| Crystal | System | Theory | Remark | Total electron-impact ionization cross section at 100 eV [Å²] | Total electron-impact ionization cross section at 200 eV [Å²] | Total electron-impact ionization cross section at 500 eV [Å²] | Total electron-impact ionization cross section at 1000 eV [Å²] |
|---|---|---|---|---|---|---|---|
| gaseous C6F5 | name: pentafluorophenyl radical | binary-encounter-Bethe (BEB) theory on G0W0 levels//ωB97X-D3(BJ) | not checked against measurements | 15.3 | 13.5 | 8.71 | 5.49 |
| gaseous Sb(OMe)3 | name: trimethoxoantimony | binary-encounter-Bethe (BEB) theory on G0W0 levels//ωB97X-D3(BJ) | not checked against measurements | 18.3 | 14.9 | 8.87 | 5.41 |